[r²SCAN] Ti2Pd9Zn (P4/mmm): hyperbolic bandwidth = 0.00 eV, ⟨ε2^inter⟩ (800–2500 nm) = 31
[r²SCAN] CrRuGa (I4mm): V/N = 13.6 Å³/atom
[r2SCAN+rVV10 shifted to the HSE06 gap] NaCaTaS4 (P21/m): threshold energy for direct absorption of 1 per micrometer = 3.59 eV, calculated absorption onset relative to the band gap = 0.46 eV, threshold energy for direct absorption of 10 per micrometer = 3.74 eV, α at 589 nm (direct transitions only) = 0.00 per μm, η_max of an ideal 0.5 μm thick solar cell (direct transitions only) = 1.2 %
[r²SCAN] RbKTcF6 (P-31c): electron occupation of the 2p subshell per fluorine atom = 5.6, DOS-weighted average of E − E_VBM over occupied F 2p states = -3.98 eV
[r²SCAN] Y5Ru2Pt (I4/mcm): DOS at EF with SOC = 0.81 per eV per atom, cohesive energy including spin-orbit coupling = 5.28 eV/atom
[r²SCAN] RhPdCuSb (F-43m): V/N = 15.1 Å³/atom
[r²SCAN] Ni4CBi2 (I4/mmm): Vzz at the C nucleus = -0.22 ×10²¹ V/m², ηQ(C) = 0.00, Vzz at the Bi nucleus = 14.0 ×10²¹ V/m², ηQ(Bi) = 0.00, size of the Bi NMR quadrupolar coupling CQ = 143 MHz, highest-frequency Bi NQR line = 23.8 MHz
[HSE06] Ge2SiAs3 (C2/m): calculated smallest direct gap = 1.38 eV, calculated SOC-corrected band gap = 1.19 eV